* K2Na2ThO4 (space group C2/m), (001) surface, 14.2 Å film: DFT (PBEsol) surface formation energy 0.3 J/m²
* Cs₃ClBr₂ (space group P-3m1), (10-10) face, 4.3 Å thick film: vdW-DF3-opt2 (remark: doubtful: it includes the strain energy of another functional's geometry) surface formation energy 0.3 J/m²
* SrAgCu2Sb2 (space group P-3m1), (10-10) surface, 7.6 Å film: r2SCAN meta-GGA surface formation energy 0.7 J/m²
* WCo (space group R-3m), (10-10) face, 5.4 Å thick film: MACE-MPA-0 (machine-learned potential) surface formation energy 2.5 J/m²
* MgAl₂GeN₄ (space group I-42m), (100) face, 6.8 Å thick film: DFT (PBEsol) surface formation energy 3.6 J/m²
* PtAg3 (space group R-3m), (11-20) surface, 8.4 Å film: r2SCAN meta-GGA surface formation energy 1.3 J/m²
* V3Cr2Ru (space group P4/mmm), (101) surface, 11.0 Å film: DFT (PBEsol) surface formation energy 3.5 J/m²
* Co₃Pt (space group I4/mmm), (100) face, 9.0 Å thick film: MACE-MPA-0 (machine-learned potential) surface formation energy 2.3 J/m²
* InSnBi (space group I4mm), (100) face, 9.0 Å thick film: DFT (PBEsol) surface formation energy 0.5 J/m²
* BaMnCoP₂ (space group I-4m2), (100) face, 3.8 Å thick film: r2SCAN+rVV10 (remark: doubtful: it includes the strain energy of another functional's geometry) surface formation energy 1.1 J/m²
* In2GaTe3 (space group C2/m), (100) surface, 19.2 Å film: DFT (PBEsol) surface formation energy 0.3 J/m²
* HfNiAuAl (space group P-3m1), (10-10) face, 7.3 Å thick film: r2SCAN meta-GGA surface formation energy 2.2 J/m²
* Mg₂Zn₂Se₃Te (space group Cm), (010) face, 8.3 Å thick film: DFT (PBEsol) surface formation energy 0.4 J/m²
* CaMgCu (space group P4/nmm), (100) face, 16.9 Å thick film: SG4 (remark: doubtful: it includes the strain energy of another functional's geometry) surface formation energy 0.9 J/m²
* La₃AuS₆ (space group P-1), (110) face, 10.7 Å thick film: HSE06 hybrid DFT (remark: doubtful: the cells may differ in a second way, such as a distortion that only some of them made, so their differences needn't come from the stated change) surface formation energy 0.6 J/m²
* Sc₄C₂SSe (space group P-6m2), (11-20) face, 3.4 Å thick film: r2SCAN meta-GGA surface formation energy 1.2 J/m²
* Ba₂MgF₆ (space group P-3m1), (10-10) face, 19.9 Å thick film: vdW-DF2 (remark: doubtful: it includes the strain energy of another functional's geometry) surface formation energy 0.8 J/m²
* Pb4SnTe5 (space group Immm), (100) surface, 6.8 Å film: DFT-LDA (remark: doubtful: it includes the strain energy of another functional's geometry) surface formation energy 0.6 J/m²
* Al₅P₄Sb (space group I-4), (100) face, 8.8 Å thick film: DFT (PBEsol) surface formation energy 1.4 J/m²
* SrCaSi₄ (space group I-4m2), (100) face, 4.3 Å thick film: HSE03+SOC (remark: doubtful: it includes the strain energy of another functional's geometry) surface formation energy 0.9 J/m²
* Ru₃CuAl₆ (space group Amm2), (010) face, 4.3 Å thick film: r2SCAN meta-GGA surface formation energy 1.8 J/m²
* ZrNiGe (space group Pnma), (001) face, 3.6 Å thick film: PET-OMAD-S (machine-learned potential) surface formation energy 2.1 J/m²
* Zr₈C₃N₂ (space group C2/m), (110) face, 11.1 Å thick film: r2SCAN meta-GGA surface formation energy 2.2 J/m²
* Tl2ZnF4 (space group I4/mmm), (100) surface, 8.2 Å film: HISS (remark: doubtful: it includes the strain energy of another functional's geometry) surface formation energy 0.2 J/m²